Computed values

When a Ga atom (neighbours O at 1.85, 1.96 and 1.99 Å; H at 1.55 Å; nearest metal Zn at 3.15 Å; 1.55 Å from the defect) at an O vacancy holding one H (charge +1; as H on metal; the missing O was bonded to 3 Ga; nearest metals Ga at 1.7 Å, Ga at 2.7 Å, Zn at 3.2 Å, Ga at 3.3 Å and Zn at 3.5 Å) in In-Ga-Zn oxide (amorphous, 1:2:1 metal atomic ratio) is calculated with r2SCAN (remark: such values missed their lab check; a learned potential made the glass), the NQCC C_Q for Ga-71 is -29.9 MHz and the η (EFG) is 0.88.
We ran LAK on r2SCAN geometries on a Ga atom (bonded to 4 O; 3.13 Å from the defect) at an O vacancy holding one H (charge -1; as H on metal; the missing O was bonded to 1 In, 1 Ga and 2 Zn; nearest metals Ga at 1.9 Å, Zn at 2.1 Å, In at 2.3 Å, Ga at 2.4 Å and Zn at 2.5 Å) in a-InGaZnO4 (cooling rate 270 K/ps) (remark: such values missed their lab check; a learned potential made the glass; metals trap two of the electrons, and in HSE06 such forms are almost never as stable as charge +1; the sign means little, as η is near 1) and found that its NQCC C_Q for Ga-71 is -19.2 MHz.
We ran r2SCAN on a Ga atom (neighbours O at 1.83, 1.83, 1.85 and 1.91 Å; nearest metal In at 3.00 Å; 2.47 Å from the defect) at interstitial H (charge +1; as a hydroxyl; nearest metals Ga at 2.3 Å, Zn at 2.5 Å, Ga at 2.5 Å, Ga at 2.5 Å and Zn at 2.8 Å) in In-Ga-Zn oxide (amorphous, 1:4:1 metal atomic ratio) (remark: such values missed their lab check; a learned potential made the glass) and found that its NQCC C_Q for Ga-71 is 26.6 MHz and its η (EFG) is 0.59.
When a Ga atom (bonded to 4 O at 1.80 to 1.94 Å) in In-Ga-Zn oxide (amorphous, 3:1:1 metal atomic ratio) (defect-free, melt-quenched sample 2) is calculated with LAK on r2SCAN geometries (remark: such values missed their lab check; a learned potential made the glass), the NQCC C_Q for Ga-71 is 24.7 MHz.
When a Ga atom (bonded to 5 O; 3.15 Å from the defect) at an O vacancy (charge +2; the missing O was bonded to 2 In and 1 Ga; nearest metals Ga at 2.4 Å, In at 2.6 Å, Ga at 3.2 Å, In at 3.3 Å and Zn at 3.4 Å) in In-Ga-Zn oxide (amorphous, 3:1:2 metal atomic ratio) is calculated with HSE06 on r2SCAN geometries (remark: such values missed their lab check; a learned potential made the glass), the NQCC C_Q for Ga-71 is 21.4 MHz.
When a Ga atom (bonded to 4 O at 1.84 to 1.89 Å) (the higher in coupling of 2 such) in amorphous oxide of In and Ga in the atomic ratio 1:5 (defect-free, melt-quenched sample 1) is calculated with r2SCAN (remark: such values missed their lab check; a learned potential made the glass), the NQCC C_Q for Ga-71 is 10.0 MHz and the η (EFG) is 0.59.
We ran HSE06 on r2SCAN geometries on a Ga atom (bonded to 4 O; 3.86 Å from the defect) at an O vacancy holding one H (charge -1; as H on metal; the missing O was bonded to 2 In, 1 Ga and 1 Zn; nearest metals In at 1.5 Å, In at 1.8 Å, In at 2.6 Å, In at 2.8 Å and Ga at 3.4 Å) in In-Ga-Zn oxide (amorphous, 2:3:1 metal atomic ratio) (remark: such values missed their lab check; a learned potential made the glass; metals trap two of the electrons, and in HSE06 such forms are almost never as stable as charge +1) and found that its NQCC C_Q for Ga-71 is -20.7 MHz.
When a Ga atom (bonded to 4 O; to 5 O without the defect; 2.14 Å from the defect) at an O vacancy (charge +2; the missing O was bonded to 1 Ga and 3 Zn; nearest metals Ga at 2.1 Å, Zn at 2.2 Å, Zn at 2.3 Å, Zn at 2.7 Å and Zn at 3.2 Å) in amorphous In-Ga-Zn oxide (In:Ga:Zn = 2:1:2) is calculated with HSE06 on r2SCAN geometries (remark: such values missed their lab check; a learned potential made the glass; includes a lasting rearrangement of the glass), the NQCC C_Q for Ga-71 is -18.5 MHz.
When a Ga atom (bonded to 4 O at 1.83 to 1.91 Å) (the higher in coupling of 2 such) in amorphous oxide of In and Ga in the atomic ratio 3:1 (defect-free, melt-quenched sample 3) is calculated with HSE06 on r2SCAN geometries (remark: such values missed their lab check; a learned potential made the glass; the sign means little, as η is near 1), the NQCC C_Q for Ga-71 is 11.2 MHz.
When a Ga atom (bonded to 6 O; 2.77 Å from the defect) at interstitial H (charge +1; as a hydroxyl; nearest metals Ga at 2.4 Å, In at 2.7 Å, Ga at 2.8 Å, In at 2.9 Å and In at 3.1 Å) in amorphous oxide of In and Ga in the atomic ratio 1:1 is calculated with r2SCAN (remark: such values missed their lab check; a learned potential made the glass; includes a lasting rearrangement of the glass), the NQCC C_Q for Ga-71 is -24.9 MHz and the η (EFG) is 0.61.
We ran LAK on r2SCAN geometries on a Ga atom (bonded to 4 O; 2.35 Å from the defect) at interstitial H (charge +1; as a hydroxyl; nearest metals Zn at 2.2 Å, Ga at 2.4 Å, Zn at 2.4 Å, In at 2.6 Å and In at 2.8 Å) in amorphous In-Ga-Zn oxide (In:Ga:Zn = 2:1:1) (remark: such values missed their lab check; a learned potential made the glass) and found that its NQCC C_Q for Ga-71 is 16.7 MHz.
When a Ga atom (bonded to 4 O; 3.41 Å from the defect) at an O vacancy holding one H (charge +1; as H on metal; the missing O was bonded to 2 Ga and 1 Zn; nearest metals Ga at 1.8 Å, Zn at 2.0 Å, Ga at 2.5 Å, Zn at 3.1 Å and Ga at 3.3 Å) in amorphous oxide of Ga and Zn in the atomic ratio 2:1 is calculated with r2SCAN (remark: such values missed their lab check; a learned potential made the glass), the NQCC C_Q for Ga-71 is 22.0 MHz and the η (EFG) is 0.40.